First-principles data

[MACE-MPA-0 (machine-learned potential)] phi-Mn3Al10, Si_Al defect (13-fold site), 1 in 20: ΔE_sub = 0.3 eV
[r2SCAN+SOC] HfTi2NbN4 [P4mm], C_N defect (next to 1 Hf, 4 Nb and 1 Ti), 1 in 16 (remark: doubtful: it includes the strain energy of another functional's geometry): ΔE_sub = 0.9 eV
[r2SCAN+SOC] A15 Nb3Ir, Sb_Nb defect, 1 in 24 (remark: doubtful: it includes the strain energy of another functional's geometry): ΔE_sub = 0.8 eV
[MS0] Al2PBi [I-42d], O_P defect, 1 in 8 (remark: doubtful: it includes the strain energy of another functional's geometry): ΔE_sub = -0.8 eV
[DFT (PBEsol)] MgRh3In2 [P4/mmm], Tl substituting for In, 1 in 8: ΔE_sub = 1.1 eV
[r2SCAN meta-GGA] Cd3AsI3 [Pm], Sn substituting for As, 1 in 4: ΔE_sub = 1.7 eV
[MACE-MPA-0 (machine-learned potential)] L21 NbCo2Al, Mo_Nb defect, 1 in 8: ΔE_sub = 0.8 eV
[PET-OMAD-S (machine-learned potential)] 4Ha-tantalum(IV) selenide, Bi_Se defect (site 3 of 4), 1 in 24 (remark: doubtful: it includes the strain energy of another functional's geometry): ΔE_sub = 1.9 eV